First-principles data

Within rev-vdW-DF2, HI on the (111) surface of iridium precovered with 5.8 iodine atoms per nm² (surface cell area 1.03 nm²) is found to have a d(H_ads–Ir_surf), shortest of 1.71 Å and an I–H bond length in the adsorbate of 2.10 Å.